{"compound": "trigonal Mo1 Te8 Ti1 W2", "space_group": "P3m1", "system": "-0.8% uniaxial strain parallel to [1-100]", "method": "rev-vdW-DF2", "near-Fermi-level density of states (DOS, window half-width ≈ 0.4 eV) [states/eV per atom]": 0.339, "total energy per atom referenced to zero strain [meV atom⁻¹]": 0.416, "uniaxial stress (tension positive) [GPa]": -0.642}
{"compound": "monoclinic In3 O6 Sn2 Ti1", "space_group": "C2/c", "method": "vdW-DF2", "near-Fermi-level density of states (DOS, window half-width ≈ 0.4 eV) [states/eV per atom]": 0.234}
{"compound": "orthorhombic Co1 Ni1 Si4", "space_group": "Pmmn", "system": "(100)-plane biaxial strain: -3%", "method": "LAK", "near-Fermi-level density of states (DOS, window half-width ≈ 0.4 eV) [states/eV per atom]": 0.172}
{"compound": "rhombohedral Al1 Mn2 Ni3 S8", "space_group": "R-3m", "method": "r2SCAN+rVV10", "near-Fermi-level density of states (DOS, window half-width ≈ 0.4 eV) [states/eV per atom]": 0.437, "spin polarisation near the Fermi level [%]": -49.17, "largest atomic spin magnetic moment [μB]": 3.969}
{"compound": "NbRu2CoAl2", "space_group": "Pmma", "method": "MS-B86bl", "near-Fermi-level density of states (DOS, window half-width ≈ 0.4 eV) [states/eV per atom]": 0.304, "spin polarisation near the Fermi level [%]": 7.21, "largest atomic spin magnetic moment [μB]": 0.244}
{"compound": "rhombohedral C5 Ge2 Pb9", "space_group": "R3m", "method": "r2SCAN", "near-Fermi-level density of states (DOS, window half-width ≈ 0.4 eV) [states/eV per atom]": 0.401}
{"compound": "trigonal ordered Sn1.25Si0.75Pb", "space_group": "P3m1", "system": "(11-20)-plane biaxial strain: +3%", "method": "r2SCAN", "near-Fermi-level density of states (DOS, window half-width ≈ 0.4 eV) [states/eV per atom]": 0.236, "total energy per atom referenced to zero strain [meV atom⁻¹]": 15.54, "mean in-plane stress σ_∥ (positive = tensile) [GPa]": 2.420}
{"compound": "trigonal Bi2 Fe1 O9 Sr3", "space_group": "P-3m1", "method": "HSE06", "near-Fermi-level density of states (DOS, window half-width ≈ 0.4 eV) [states/eV per atom]": 0.058, "spin polarisation near the Fermi level [%]": -38.40, "largest atomic spin magnetic moment [μB]": 4.095}